Simulation summary

InAl5Sb6 [Pm], Zn substitutional on Al (site 3 of 5), substitution level 1/10 by PBEsol => a 7.584 Å, lattice parameter b 4.380 Å, c lattice constant 10.81 Å, average of the 4 shortest interatomic distances from the doping site 2.626 Å, change in average atomic volume -0.695 %
ScMnSi, (100) film, about 8 Å thick (on the ordered crystal's own axes), with Fe for the outermost Mn by rVV10 => electron work function 3.96 eV
LaPtAs [P6_3/mmc], Al substitutional on Pt, substitution level 1/8 by MS-PBEl => density of states within about 0.4 eV of the Fermi energy 0.486 states/eV per atom
Ni3Cu2Ga [Cmmm], neutral Ga-on-Cu antisite, 36-atom supercell by r2SCAN+rVV10 => density of states within about 0.4 eV of the Fermi energy 0.557 states/eV per atom
GdSeO3Cl(010) slab [Pnma], 10.5 Å slab by HSE06 => ionization potential 8.12 eV
MnTiVSe4 [P1], Mg substitutional on Ti, substitution level 1/4 by r2SCAN => total spin magnetic moment of the cell 0.001 μB, largest local magnetic moment (spin contribution) 4.394 μB
TiIr5 [Cmmm], neutral Ir-on-Ti antisite, 36-atom supercell by r2SCAN => density of states within about 0.4 eV of the Fermi energy 0.804 states/eV per atom
MgLaCuZn [F-43m], Ag substituting for Mg, 1 in 8 by r2SCAN+SOC => density of states within about 0.4 eV of the Fermi energy 0.529 states/eV per atom
KHBr2(11-20) slab [P6_3/mmc], 5.1 Å slab by r2SCAN+rVV10 => E_surf 0.14 J/m²
KCN5O2 [Cc] by DD-RSH-CAM => calculated band-gap energy 6.61 eV
SrAu2Al2(100) slab [P4/nmm], 4.4 Å slab by HSE06 (remark: doubtful) => density of states within about 0.2 eV of the Fermi energy 0.446 states/eV per atom
KTlCl2(11-20) slab [R3m], 10.8 Å slab by LDA => calculated min. direct gap 3.686 eV